First-principles data

GGA-PBEsol predicts that Mg3Hg4Se7 [R3m] (R3m order with 43% unlike pairs) has a formation energy of -0.63 eV/atom.
MACE-MPA-0+D3(BJ) (machine-learned potential) gives AuHg₂InS₄ [Pmn2₁, orthorhombic] a formation energy of -0.27 eV/atom.
GGA-PBEsol predicts that KTmO₂ [R-3m, rhombohedral] has a formation energy of -2.59 eV/atom.
OFR2 predicts that Sc₂PtPdGa₂ [P-6m2, hexagonal] has a formation energy of -0.97 eV/atom.
LAK gives PbGeS₂ [P4/mmm, tetragonal] a formation energy of -0.34 eV/atom.
DFT-LDA predicts that Re₃S₄Se₂ [P3m1, trigonal] (remark: doubtful: it includes the strain energy of another functional's geometry) has a formation energy of -0.32 eV/atom.
DFT-LDA gives In2Al5P3Sb4 [R3m] (remark: doubtful: it includes the strain energy of another functional's geometry) a formation energy of -0.20 eV/atom.
SevenNet-0 (machine-learned potential) gives UAg2Ge2 [I4/mmm] a formation energy of -0.02 eV/atom.
MACE-MPA-0 (machine-learned potential) predicts that CrV₂NbN₄ [R3m, rhombohedral] has a formation energy of -0.87 eV/atom.
GGA-PBEsol gives Ta₅MoSi₈ [Amm2, orthorhombic] a formation energy of -0.45 eV/atom.
r2SCAN meta-GGA gives VCrIr₆ [P4/mmm, tetragonal] a formation energy of -0.38 eV/atom.
r2SCAN+D3(BJ)-ATM predicts that La₃Pt₂CuIn₃ [P-62m, hexagonal] has a formation energy of -0.93 eV/atom.
BEEF-vdW predicts that Ti₂Cu₃Ga [Cmmm, orthorhombic] has a formation energy of -0.09 eV/atom.
r2SCAN meta-GGA predicts that Rb3CrTe4 [I-43m] (remark: doubtful: it includes the strain energy of another functional's geometry) has a formation energy of -0.73 eV/atom.
GGA-PBEsol predicts that Sc₃Pd₂GaSn₃ [P-6, hexagonal] has a formation energy of -0.76 eV/atom.
DFT-LDA gives C₂₀H₈I₂Mn₂O₈S₂ [P-1, triclinic] a formation energy of -0.33 eV/atom.
optB88-vdW gives Hg₄SSe₂Te [I-42m, tetragonal] (remark: doubtful: it includes the strain energy of another functional's geometry) a formation energy of -0.11 eV/atom.
r2SCAN meta-GGA predicts that ZrGe₂ [P6₂22, hexagonal] has a formation energy of -0.52 eV/atom.
r2SCAN+rVV10 gives C₆H₄F₄Cl₂N₂ [P-1, triclinic] (remark: doubtful: it includes the strain energy of another functional's geometry) a formation energy of -0.56 eV/atom.
r2SCAN meta-GGA predicts that Al₃BN₃Sb [Amm2, orthorhombic] has a formation energy of -0.67 eV/atom.
HSE06 hybrid DFT gives BaSrScFeO₆ [F-43m, cubic] (remark: not the ground state) a formation energy of -2.50 eV/atom.
r2SCAN meta-GGA gives W3SeS [Cmcm] (remark: doubtful: it includes the strain energy of another functional's geometry) a formation energy of 0.08 eV/atom.
HSE06 hybrid DFT gives Mg₂ZnCdSeTe₃ [Pm, monoclinic] a formation energy of -0.87 eV/atom.
SevenNet-l3i5 (machine-learned potential) predicts that Cr2TiTa2C5 [R3m] has a formation energy of -0.38 eV/atom.